r²SCAN+rVV10 predicts that the reaction O-Sn(tBu)(NMe2)2* + NH3 → O-Sn(tBu)(NH2)(NMe2)* + HNMe2 (co-reactant's ligand exchange; following O-H* + Sn(tBu)(NMe2)3 → O-Sn(tBu)(NMe2)2* + HNMe2; the grafted Sn is bonded to one O of the surface) on SiO2(101) (α-cristobalite, 4.9 single silanols/nm²) (A_cell = 1.63 nm²) has a TS bond length of the new Sn-N bond of 2.53 angstrom, a TS bond length of the new H-O bond of 2.47 angstrom, a TS bond length of the new H-N bond of 1.27 angstrom, a TS bond length of the scissile N-H bond of 1.02 angstrom, a TS bond length of the scissile O-H bond of 1.21 angstrom and a TS bond length of the scissile Sn-N bond of 2.19 angstrom.